* decomposition of HCOOH* into HCOO* and H* over Ir(111) with MeCp preadsorbed at 1.9 × 10¹⁴ cm⁻², surface cell area 1.61 nm²: harmonic transition-state theory on r²SCAN+rVV10//rev-vdW-DF2 (remark: the same calculation in rev-vdW-DF2 missed its lab check on clean surfaces' barriers; any barrier to entering the layer is left out) log10 of the reactive sticking coefficient at 300 °C, neglecting site blocking by the layer 0.0
* the reaction CH3CH2I* → CH2CH2I* + H* on Mo(110) precovered with 1.1 PhMe per nm², 1.75 nm² cell: harmonic transition-state theory on optB88-vdW//rev-vdW-DF2 (remark: the same calculation in rev-vdW-DF2 missed its lab check on clean surfaces' barriers; the path may rise further; any barrier to entering the layer is left out; only an estimate, as no saddle converged; further bonds break past the saddle) log10 of the reactive sticking coefficient at 300 °C, neglecting site blocking by the layer 0.0
* Al(N(CH3)2)2(Cp)(a) → Al(N(CH3)2)(Cp)(a) + N(CH3)2(a) on aluminum-terminated NiAl(100): harmonic transition-state theory on RPBE//rev-vdW-DF2 log10 of the reaction probability per incident gas molecule at 300 °C 0.0
* reaction SiH4* → SiH3* + H* on Si-terminated MnP-type RhSi(011) (axes b < a < c) precovered with 4.4 PF3 per nm², surface cell area 1.58 nm²: harmonic transition-state theory on RPBE//rev-vdW-DF2 (remark: any barrier to entering the layer is left out; no saddle was found on the path) log10 of the reactive sticking coefficient at 300 °C, neglecting site blocking by the layer -8.5
* the reaction SiH3N(CH3)2* → SiH2N(CH3)2* + H* on Si-terminated CoSi2(111) precovered with 5.4 Co per nm², 1.12 nm² cell: harmonic transition-state theory on RPBE//rev-vdW-DF2 (remark: no saddle was found on the path; may be too fast, as any rise to the separated fragments isn't counted) log10 of the reaction probability per incident gas molecule at 300 °C 0.0
* the reaction SiH3N(CH3)2* → SiH2N(CH3)2* + H* on Ni/Si-terminated NiSi(111) precovered with 7.8 Ni per nm², 1.16 nm² cell: harmonic transition-state theory on r²SCAN+rVV10//rev-vdW-DF2 (remark: the same calculation in rev-vdW-DF2 missed its lab check on clean surfaces' barriers; may be too fast, as any rise to the separated fragments isn't counted) log10 of the reaction probability per incident gas molecule at 300 °C 0.0
* reaction Rh(acac)(CO)2* → Rh(CH3C(O)CHC(CH2)O)(CO)2* + H* on Rh(211) precovered with 1.7 acac per nm², 1.78 nm² cell, acac: acetylacetonate: harmonic transition-state theory on optB88-vdW//rev-vdW-DF2 (remark: the same calculation in rev-vdW-DF2 missed its lab check on clean surfaces' barriers; any barrier to entering the layer is left out; may be too fast, as any rise to the separated fragments isn't counted) log10 of the reactive sticking coefficient at 300 °C, neglecting site blocking by the layer 0.0
* surface reaction CH3CH2I_ads → CH3CHI_ads + H_ads on Ru(0001) with 5.9 × 10¹⁴ cm⁻² of preadsorbed CH3, surface cell area 1.02 nm²: harmonic transition-state theory on RPBE//rev-vdW-DF2 (remark: the barrier may be too high, as the path starts above the reactants' lowest state; any barrier to entering the layer is left out) log10 of the reactive sticking coefficient at 300 °C, neglecting site blocking by the layer -17.1